Q: What does PET-MAD corrected by r2SCAN give for CrB-type NiB (temperature: 1400)?
A: The difference between the highest and lowest linear thermal expansion coefficients along the crystallographic axes over 300–1400 K, from molecular dynamics with a DFT-corrected machine-learning potential is 8.5 10⁻⁶/K.